Calculated properties

one Si atom replacing one Al atom 5.3 Å under the Al-terminated (110) face of Al3Ta by BEEF-vdW on rescaled rev-vdW-DF2 geometries (remark: the same calculation in rev-vdW-DF2 missed its lab check on pure metals) → substitution energy E_sub (Si on the Al site, elemental solid reference states) 0.28 eV
silicon-I, Zr interstitial defect (Zr(i)), charge state 0, S = 1, approximately C_3v symmetry by PBEsol on HSE06 geometries (remark: the ground state is unsure; not fully relaxed) → net spin magnetization summed over all Si sites 1.64 electrons, net spin magnetization summed over all Zr sites 0.36 electrons